DFT results

Task: estimate the scalar-relativistic r2SCAN result for an isolated system of one neutral silver atom and one neutral cadmium atom (lowest-energy electronic solution found).
Answer: highest occupied one-electron energy level at an internuclear separation of 1.4 Å -3.59 eV, highest occupied one-electron energy level at an internuclear separation of 1.5 Å -3.72 eV, highest occupied one-electron energy level at an internuclear separation of 1.6 Å -3.80 eV, highest occupied one-electron energy level at an internuclear separation of 1.8 Å -3.93 eV, highest occupied one-electron energy level at an internuclear separation of 2 Å -4.04 eV and highest occupied one-electron energy level at an internuclear separation of 2.2 Å -4.13 eV